Fe1 Nb1 O6 Pb2 (P4/mmm, No. 123), +4.5% shear deformation between [001] and [100] / PBEsol / net magnetic moment: 0.33 μB/atom